Computed values

1. tantalum dioxide (TaO₂), atomically thin sheet: DFT (LDA) density of states at the Fermi level 0.642 states/eV per atom